DFT results

| formula | case | theory | remark | Eth (thermochemical, 0 K) [eV] |
|---|---|---|---|---|
| gas-phase dissociative electron attachment e⁻ + GeCl2(SMe2) → GeCl2⁻ + Me2S | - | PBE0-D3(BJ)//ωB97X-D3(BJ) | not checked against measurements | -0.58 |
| Se(SiH₃)⁺ + H + 2e⁻ channel in electron ionization of gaseous SeH(SiH₃) | - | CCSD(T)//ωB97X-D3(BJ) | not checked against measurements | 12.36 |
| gas-phase dissociative electron attachment e⁻ + MoCl5(NHtBu) → MoCl4(NHtBu) + Cl⁻ | - | PBE0-D3(BJ)//ωB97X-D3(BJ) | not checked against measurements; the neutral has a lower form | -2.31 |
| dissociative electron attachment to gas-phase SnF(NH₂) forming NH₂⁻ and SnF | - | PBE0-D3(BJ)//ωB97X-D3(BJ) | not checked against measurements | 2.71 |
| electron-induced cleavage of a free NiCl₂(OH₂) molecule into neutral NiCl₂, the H₂O⁺ fragment ion and 2 outgoing electrons | - | PBE0-D3(BJ)//ωB97X-D3(BJ) | not checked against measurements | 13.14 |
| gas-phase dissociative ionization e⁻ + GaH(OEt) → GaH + OEt⁺ (rearranged) + 2 e⁻ | - | B2GP-PLYP-D3(BJ)//ωB97X-D3(BJ) | not checked against measurements | 8.70 |
| dissociative electron ionisation of an isolated MgCl molecule (products: Mg, Cl⁺, 2 e⁻) | - | PBE0-D3(BJ)//ωB97X-D3(BJ) | not checked against measurements | 16.27 |
| gas-phase dissociative ionization e⁻ + Ni(OH)(acac) → Ni(OH) + acac⁺ (rearranged) + 2 e⁻ | acac: acetylacetonato | B2GP-PLYP-D3(BJ)//ωB97X-D3(BJ) | not checked against measurements; spin-contaminated; an electronic state is unsure | 13.01 |
| SnClBr₂⁺ + Cl + 2e⁻ channel in electron ionization of gaseous SnCl₂Br₂ | - | PBE0-D3(BJ)//ωB97X-D3(BJ) | not checked against measurements | 11.82 |
| the gas-phase dissociative electron attachment e⁻ + MoO2MeCl → MoO2Cl⁻ + CH3 | - | PBE0-D3(BJ)//ωB97X-D3(BJ) | not checked against measurements; a ground state's spin is unsure | 0.47 |
| HfCl₃(PH₃)⁺ + Cl + 2e⁻ channel in electron ionization of gaseous HfCl₄(PH₃) | - | ωB97M-V//ωB97X-D3(BJ) | not checked against measurements | 11.22 |
| gas-phase dissociative ionization e⁻ + MnMe2 → MnMe⁺ + CH3 + 2 e⁻ | - | CCSD(T)//ωB97X-D3(BJ) | not checked against measurements | 9.42 |